First-principles data

DFT (LDA) run on rhombohedral Co₄RuSi₁₀ (R3̄m), uniaxial [0001] strain of +3% finished: density of states within about 0.4 eV of the Fermi level = 0.369 states/eV per atom
DFT (PBE) run on PbPS₃, nanosheet finished: electron affinity = 4.06 eV
MACE-MPA-0 (machine-learned potential) run on Ti3AlSi (Pm-3m) finished: shear modulus (Hill average) = 46.50 GPa, Young's modulus (Hill average) = 120.5 GPa, elastic constant C11 = 261.7 GPa, elastic constant C12 = 16.18 GPa, elastic constant C44 = 20.94 GPa
DFT (PBE) run on trigonal SnAu₂InAg (P3m1), at p = 4 GPa finished: lattice constant a = 4.564 Å, lattice constant c = 5.938 Å, density = 11.40 g/cm³, mean distance to the nearest neighbour = 2.763 Å, shortest distance from Au to its first shell of neighbours = 2.733 Å, longest distance from Au to its first shell of neighbours = 3.365 Å
DFT (r2SCAN) run on wurtzite GaAs (P63mc), at 2 GPa (remark: doubtful: the result may have an error that comes from the set-up or the analysis) finished: mean electron mass = 0.09 m_e; vs observed: GaAs (zincblende, F-43m) at ambient pressure: electron mass = 0.068 m_e
revPBE run on tetragonal MnTiCa₂O₆ (P4/mmm), at p = 4 GPa (remark: not the ground state) finished: largest spin moment on one atom = 2.488 μB
rVV10 run on trigonal Ge₂V₂Te₅ (P3̄m1) finished: lowest optical phonon at the zone centre (negative if imaginary) = -44.11 cm⁻¹
vdW-DF-cx run on rhombohedral ordered Sc₀.₅In₀.₅N (R3̄m) (remark: without LO-TO splitting) finished: top optical phonon = 573 cm-1